First-principles data

compound, case, method, remark, result
single titanium atom adsorbed on the Si-terminated (021) facet of TiSi2 in the C49 structure, non-reconstructed surface, r2SCAN, "not checked against measurements; a lower path may exist; uses lower magnetic states in which it wasn't relaxed; another, rearranged cut of this plane is lower; this ideal face wouldn't be stable in equilibrium", "Vineyard attempt frequency across [100] 5.7 THz; absolute value of the imaginary vibrational frequency at the transition state, across [100] 1.9 THz"
the Ta vacancy on Si/Ta-terminated CuAl2-type Ta2Si(101), "ideal cut, lowest-energy termination", r2SCAN, not checked against measurements; uses lower magnetic states in which it wasn't relaxed; this ideal face wouldn't be stable in equilibrium, "hop-rate prefactor along [-1-11] (Vineyard, harmonic approximation) 8.0 THz; abs(ν‡), imaginary mode at the transition state, along [-1-11] 0.5 THz"